First-principles data

a-BaSiO₃/GaN gate stack | r²SCAN with hybrid band edges (remark: a learned potential made the glass; this method failed a lab check: barrier for electrons) | conduction band lineup (BaSiO₃ measured from GaN): 2.419 eV